compound & system & functional & remark & result \\
\hline
the reaction CH3OH* → CH3O* + H* on Ru(10-15) precovered with 1.2 dmbd per nm² & 1.69 nm² cell, dmbd: 2,3-dimethylbutadiene & harmonic transition-state theory on optB88-vdW//rev-vdW-DF2 & the same calculation in rev-vdW-DF2 missed its lab check on clean surfaces' barriers & log10 k$_{fwd}$ (s⁻¹) at 200 °C 9.6; log10 k$_{fwd}$ (s⁻¹) at 300 °C 10.1; log10 k$_{fwd}$ (s⁻¹) at 400 °C 10.5; base-10 logarithm of the per-site reverse rate constant in s⁻¹ at 300 °C and unit coverages 0.9 \\
AlI$_3$(ad) → AlI$_2$(ad) + I(ad) on NiAl(110) (Al/Ni-terminated) with dmap precoverage 2.4 nm⁻² & 1.64 nm² cell, dmap: 1-dimethylamino-2-propoxide & harmonic transition-state theory on RPBE//rev-vdW-DF2 & it may split as it lands; the layer has a lower arrangement that the search missed; the saddle has no imaginary mode on a rigid slab; may be too fast, as any rise to the separated fragments isn't counted; the reactant is unbound in this method, so this means little & log10 k$_{fwd}$ (s⁻¹) at 200 °C 8.9; log10 k$_{fwd}$ (s⁻¹) at 300 °C 9.5; log10 k$_{fwd}$ (s⁻¹) at 400 °C 9.9 \\